{"compound": "Sr3InO", "space_group": "Pm-3m", "system": "(111) surface, ending in O over Sr3In", "method": "r2SCAN+rVV10", "workfunction [eV]": 3.16}
{"compound": "(10-11) Sc4NiPt2Zn surface", "space_group": "#166", "system": "outermost layer Sc, subsurface Pt, Sc and Ni", "method": "DFT-r2SCAN", "workfunction [eV]": 3.29}
{"compound": "(111) YCo2Al10 surface", "space_group": "#63", "system": "outermost layer 2 Al, subsurface Al", "method": "DFT-r2SCAN", "workfunction [eV]": 4.32}
{"compound": "(0001) Ti2PtAuAl2 surface", "space_group": "#187", "system": "outermost layer AuAl, subsurface Ti", "method": "DFT-r2SCAN", "workfunction [eV]": 4.79}